{"formula": "TaW2Ti", "sg": "Pmmm, No. 47", "xc": "PET-MAD-S 1.6 (machine-learned potential)", "remark": "without LO-TO splitting", "maximum zone-center phonon frequency (no LO-TO splitting) [cm⁻¹]": 259}
{"formula": "hafnium nitride bromide", "case": "sheet, biaxial in-plane strain ε = +1%", "xc": "PET-OMat-S+D3(BJ) (machine-learned potential)", "remark": "without LO-TO splitting", "maximum zone-center phonon frequency (no LO-TO splitting) [cm⁻¹]": 653}
{"formula": "hcp nickel", "sg": "P63/mmc, No. 194", "xc": "r2SCAN", "remark": "without LO-TO splitting", "maximum zone-center phonon frequency (no LO-TO splitting) [cm⁻¹]": 294}
{"formula": "GaAlN2", "sg": "P3m1, No. 156", "case": "biaxial ε∥ = -1%, (0001) plane", "xc": "PET-OMat-S (machine-learned potential)", "remark": "without LO-TO splitting", "maximum zone-center phonon frequency (no LO-TO splitting) [cm⁻¹]": 696}